Simulation summary

1. rhombohedral Al2NP (space group R3m), +1% equibiaxial strain in (0001): PET-OMat-S+D3(BJ) (machine-learned potential) frequency of the lowest Γ-point optical mode (negative values denote imaginary frequencies) 149.7 cm⁻¹
2. monoclinic Be2Na2O3 (space group P21/c), [001]–[010] shear strain: +1.12%: CHGNet 0.3.0 (machine-learned potential) frequency of the lowest Γ-point optical mode (negative values denote imaginary frequencies) 112.2 cm⁻¹
3. trigonal AlYBN3 (space group P3m1): r2SCAN meta-GGA frequency of the lowest Γ-point optical mode (negative values denote imaginary frequencies) -241.5 cm⁻¹, direction-averaged optical dielectric constant 6.272
4. orthorhombic Al5InAs6 (space group Pmm2): SevenNet-0 (machine-learned potential) frequency of the lowest Γ-point optical mode (negative values denote imaginary frequencies) 51.74 cm⁻¹
5. tetragonal TaHfGe2 (space group P4/mmm): rev-vdW-DF2 frequency of the lowest Γ-point optical mode (negative values denote imaginary frequencies) 35.93 cm⁻¹
6. trigonal CaH12O6Br2 (space group P321), uniaxially strained by +1% along [0001]: DFT (PBEsol) frequency of the lowest Γ-point optical mode (negative values denote imaginary frequencies) 63.23 cm⁻¹, direction-averaged optical dielectric constant 2.734, long-wavelength refractive index n_∞ averaged over polarisation directions 1.653, birefringence n_∥ − n_⊥ relative to the optic axis -0.053
7. lonsdaleite germanium, under uniaxial strain of +2.4% in the [11-20] direction, other dimensions fixed: PET-OMat-S (machine-learned potential) frequency of the lowest Γ-point optical mode (negative values denote imaginary frequencies) 47.62 cm⁻¹
8. NbAs (space group P-6m2): DFT (PBE) frequency of the lowest Γ-point optical mode (negative values denote imaginary frequencies) 250.5 cm⁻¹